[r2SCAN+U shifted to the HSE06 gap] Cd1 Co1 F6 Tl2 (space group P2/m): refractive index n (λ → ∞) = 1.80, ε∞ = 3.22, real part of the complex refractive index at 589 nm = 1.83, birefringence Δn at long wavelengths = 0.003, birefringence at a wavelength of 589 nm = 0.003, νd = 33
[r2SCAN shifted to the HSE06 gap] Li2CuSbS4 (space group I-42m): refractive index n (λ → ∞) = 2.51, ε∞ = 6.31, real part of the complex refractive index at 589 nm = 3.27, birefringence Δn at long wavelengths = 0.244, birefringence at a wavelength of 589 nm = 0.774, direct absorption onset at α = 1 μm⁻¹ = 2.03 eV
[r2SCAN shifted to the HSE06 gap] Cs2 O7 Pa2 Sr1 (space group I4/mmm): refractive index n (λ → ∞) = 1.87, ε∞ = 3.51, real part of the complex refractive index at 589 nm = 1.91, birefringence Δn at long wavelengths = 0.058, birefringence at a wavelength of 589 nm = 0.060, νd = 41
[r2SCAN+rVV10 shifted to the HSE06 gap] O2 Rh1 Tl1 (space group P2_1/m): refractive index n (λ → ∞) = 3.18, ε∞ = 10.1, real part of the complex refractive index at 589 nm = 3.83, birefringence Δn at long wavelengths = 0.481, birefringence at a wavelength of 589 nm = 0.850, direct absorption onset at α = 1 μm⁻¹ = 1.41 eV
[r2SCAN+U shifted to the HSE06 gap] manganese(II) phosphate (space group P2_1/c): refractive index n (λ → ∞) = 1.63, ε∞ = 2.67, real part of the complex refractive index at 589 nm = 1.65, birefringence Δn at long wavelengths = 0.032, birefringence at a wavelength of 589 nm = 0.034, νd = 58
[r2SCAN+rVV10 shifted to the HSE06 gap] C6H7N3O (space group C2/c): refractive index n (λ → ∞) = 1.79, ε∞ = 3.19, real part of the complex refractive index at 589 nm = 1.83, birefringence Δn at long wavelengths = 0.337, birefringence at a wavelength of 589 nm = 0.384, νd = 23
[r2SCAN shifted to the HSE06 gap] Cu3 F12 K4 Na1 (space group Im-3m): refractive index n (λ → ∞) = 2.48, ε∞ = 6.14, direct absorption onset at α = 1 μm⁻¹ = 1.15 eV, calculated E_onset − Eg = 0.00 eV, direct absorption onset at α = 10 μm⁻¹ = 1.18 eV, direct contribution to the absorption coefficient at 589 nm = 33 per μm
[r2SCAN shifted to the HSE06 gap] Al1 Au1 S2 (space group P6_3/mmc): refractive index n (λ → ∞) = 2.63, ε∞ = 6.90, real part of the complex refractive index at 589 nm = 2.80, birefringence Δn at long wavelengths = 0.287, birefringence at a wavelength of 589 nm = 0.268, direct absorption onset at α = 1 μm⁻¹ = 2.91 eV
[r2SCAN shifted to the HSE06 gap] copper selenophosphate (space group Pmn2_1): refractive index n (λ → ∞) = 3.22, ε∞ = 10.4, real part of the complex refractive index at 589 nm = 3.48, birefringence Δn at long wavelengths = 0.057, birefringence at a wavelength of 589 nm = 0.664, direct absorption onset at α = 1 μm⁻¹ = 1.13 eV
[r2SCAN shifted to the HSE06 gap] Na2 S2 Se1 Zr1 (space group C2/m): refractive index n (λ → ∞) = 2.44, ε∞ = 5.97, real part of the complex refractive index at 589 nm = 2.69, birefringence Δn at long wavelengths = 0.155, birefringence at a wavelength of 589 nm = 0.238, direct absorption onset at α = 1 μm⁻¹ = 2.92 eV
[r2SCAN shifted to the HSE06 gap] Ba2PuO5 (space group C2/c): refractive index n (λ → ∞) = 2.01, ε∞ = 4.04, real part of the complex refractive index at 589 nm = 2.07, birefringence Δn at long wavelengths = 0.067, birefringence at a wavelength of 589 nm = 0.038, direct absorption onset at α = 1 μm⁻¹ = 3.00 eV
[r2SCAN shifted to the HSE06 gap] Ca3 N6 Tm2 U1 (space group C2/m): refractive index n (λ → ∞) = 2.51, ε∞ = 6.28, real part of the complex refractive index at 589 nm = 2.68, birefringence Δn at long wavelengths = 0.116, birefringence at a wavelength of 589 nm = 0.150, νd = 9.6
[r2SCAN shifted to the HSE06 gap] Cr1 Na3 Se6 V2 (space group C2/m): refractive index n (λ → ∞) = 3.05, ε∞ = 9.28, real part of the complex refractive index at 589 nm = 2.65, birefringence Δn at long wavelengths = 0.792, birefringence at a wavelength of 589 nm = 0.178, direct absorption onset at α = 1 μm⁻¹ = 1.18 eV
[r2SCAN shifted to the HSE06 gap] I1 Li1 O6 Ra2 (space group Fm-3m): refractive index n (λ → ∞) = 1.89, ε∞ = 3.55, real part of the complex refractive index at 589 nm = 1.91, νd = 45, direct absorption onset at α = 1 μm⁻¹ = 4.59 eV, calculated E_onset − Eg = 0.59 eV
[r2SCAN+rVV10 shifted to the HSE06 gap] Ce1 K2 Mg1 S4 (space group P2/m): refractive index n (λ → ∞) = 2.21, ε∞ = 4.89, real part of the complex refractive index at 589 nm = 2.39, birefringence Δn at long wavelengths = 0.220, birefringence at a wavelength of 589 nm = 0.327, direct absorption onset at α = 1 μm⁻¹ = 2.67 eV
[r2SCAN+rVV10 shifted to the HSE06 gap] C26H32N2NiO2S4 (space group P-1): refractive index n (λ → ∞) = 1.79, ε∞ = 3.19, real part of the complex refractive index at 589 nm = 1.83, birefringence Δn at long wavelengths = 0.314, birefringence at a wavelength of 589 nm = 0.359, νd = 22